Computed values

* Y2Ge5(001) slab (Pmmn): r²SCAN surface energy 1.00 J/m2
* IrHf7O16(10-1) slab (P1): r²SCAN (remark: may be polar) surface energy 1.47 J/m2
* Ti5Sn2N3 (R-3m), (01-15) surface: r²SCAN surface energy 1.24 J/m2
* Ti2BaAs2O(001) slab (P4/mmm), a different cut: r²SCAN surface energy 1.08 J/m2
* HfRh (Pm-3m), (211) surface: r²SCAN+rVV10 surface energy 2.07 J/m2
* CuTi3O(131) slab (Cmcm): r²SCAN+rVV10 surface energy 2.33 J/m2
* Al8PdSc2(112) slab (P4/mmm): r²SCAN surface energy 1.41 J/m2
* ScZnAg2F7(011) slab (Imm2): r²SCAN surface energy 0.45 J/m2
* CsCl-type PtSc(221) slab: r²SCAN surface energy 1.43 J/m2
* Zn2SrAs2(011) slab (Pnma): r²SCAN surface energy 0.67 J/m2
* CdBeSi2P4(103) slab (I-4): r²SCAN (remark: may be polar) surface energy 0.99 J/m2
* L21 AlNbNi2(110) slab, treated as non-magnetic: r²SCAN surface energy 2.09 J/m2
* MnLaO3(001) slab (Pnma): r²SCAN surface energy 1.13 J/m2
* Ba24MnZr5O36 (P-3), (10-10) surface: r²SCAN surface energy 0.77 J/m2
* B2 CdCa(321) slab: r²SCAN surface energy 0.75 J/m2
* GeC6As2H18Cl4(012) slab (P2_1/c): r²SCAN+rVV10 surface energy 0.15 J/m2